According to LDA, a (100) slab of CrB-type vanadium monoboride (6.0 Å thick film) has a DOS within ~0.2 eV of EF of 0.823 states/eV per atom. At the LDA level, a (110) slab of Pt3RhRu4 [No. 99] (5.7 Å thick film) shows a DOS within ~0.2 eV of EF of 1.317 states/eV per atom. At the r2SCAN level, a (001) slab of Ir2Cr [No. 63] (4.2 Å thick film) shows a DOS within ~0.2 eV of EF of 1.244 states/eV per atom. According to TM, a (001) slab of Al3Ag4 [No. 139] (13.9 Å thick film) has a DOS within ~0.2 eV of EF of 0.467 states/eV per atom. According to PBEsol, a (110) thin film of Al2NiPt (thickness ~8 Å, Ga replacing the outermost Al atoms) (remark: doubtful) has a DOS within ~0.2 eV of EF of 0.496 states/eV per atom. At the PBEsol level, a (10-10) thin film of AlCo3Sc2 (film thickness ~9 Å, plane indexed on the ordered lattice, Ni replacing the outermost Co atoms) shows a DOS within ~0.2 eV of EF of 1.061 states/eV per atom, a near-EF spin polarization of -9.08 % and a largest local spin magnetic moment μ_spin of 0.321 μ_B. At the HSE06 level, the (110) surface of ScZrPtPd [F-43m] (4.6 Å film) shows a DOS within ~0.2 eV of EF of 0.668 states/eV per atom. At the r2SCAN level, the (100) surface of Ba2As [I4/mmm] (7.4 Å film) shows a DOS within ~0.2 eV of EF of 0.628 states/eV per atom. At the r²SCAN+SOC level, the (11-20) surface of Sc2TeSe [P-6m2] (3.9 Å film) shows a DOS within ~0.2 eV of EF of 0.808 states/eV per atom. At the HSE12s level, a (10-10) thin film of GaY6As2 (film thickness ~14 Å, plane indexed on the ordered lattice, Lu replacing the outermost Y atoms) shows a DOS within ~0.2 eV of EF of 0.809 states/eV per atom. According to r2SCAN, a (110) slab of WYC2 [No. 62] (4.3 Å thick film) has a DOS within ~0.2 eV of EF of 0.281 states/eV per atom. At the HSE06 level, a (100) slab of GaAu2La2 [No. 127] (7.9 Å thick film) (remark: doubtful) shows a DOS within ~0.2 eV of EF of 0.701 states/eV per atom.